First-principles data

[r2SCAN] Ni4SiB in Pnma: average Ni Bader charge = -0.06 e, average Si Bader charge = 0.48 e, average B Bader charge = -0.22 e
[r2SCAN] TaWB2 in Amm2: N_5d(EF) of Ta in states/(eV·Ta atom) = 0.52, N_5d(EF) of W in states/(eV·W atom) = 0.57, N_2p(EF) of B in states/(eV·B atom) = 0.088
[r2SCAN+U] KPuGeO5 in C2/c: formation energy from the elements = -2.45 eV per atom
[r2SCAN] CaEuRh2Sn4 in Amm2: magnetic moment = 0.00 μB/atom
[r2SCAN] V3Rh2Ir3 in Immm: absorptive part of the interband relative permittivity at 3 eV = 29, absorptive part of the interband relative permittivity at 5 eV = 8.1
[r2SCAN] LaAlSi in I-4m2: elastic stiffness constant C11 = 127 GPa, elastic stiffness constant C12 = 52.7 GPa, elastic stiffness constant C13 = 47.7 GPa, elastic stiffness constant C33 = 185 GPa, elastic stiffness constant C44 = 65.3 GPa, elastic stiffness constant C66 = 72.4 GPa
[r2SCAN] Ba6Rh2PtAu in R3: density of states at the Fermi energy including spin-orbit interaction = 0.69 per eV per atom
[r2SCAN+rVV10] Na3UTe4 in P2/c: magnetic moment = 0.00 μB/atom